First-principles data

1. SnPbSe4O12 (P-1, triclinic): DFT-PBEsol average ε_∞ 4.082, orientationally averaged refractive index in the long-wavelength limit 2.020